At the DFT-r2SCAN level, 2H-CuAlO2 (P63/mmc, no. 194) shows a density of 5.14 g/cm³, an energy above competing phases of -27 meV/atom and a cohesive energy of 5.58 eV/atom. Experiment gives CuAlO2 (rhombohedral, R-3m) a density of 5.104 g/cm³ (X-ray).